Formula & Space group & System & Functional & Result \\
\hline
alpha-SrSiO3 & - & neutral O vacancy defect (VO), oxygen chemical potential at its upper limit & HSEsol & ΔEf 5.75 eV \\
AlZn2AgTe4 & I-42m & - & HSE & calculated energy gap 2.01 eV \\
Ir7Co24Sc16Li & C2/m & - & r²SCAN & heat of formation -0.44 eV atom⁻¹ \\
Ni2SiO4 & Pnma & - & r2SCAN+U+rVV10 & calculated smallest direct gap 3.91 eV \\